formula & case & method & remark & E(+3/+1) − E$_{V}$, with E$_{V}$ of GaN [eV] \\
\hline
an O vacancy with 2 N in place of 2 O beside it near the interface of SiO2 on the polar faces of GaN & 0.7 Å into the amorphous SiO2 from interface 1, the Ga face, (0001), of GaN against SiO2 & HSE06 & one site in one model; involves a charge at which two N have bonded as N2 or its anion; the defect moves or rebonds away from this site; includes a wider rearrangement of the stack; its depth differs with its charge; this method missed its lab check & 1.00 \\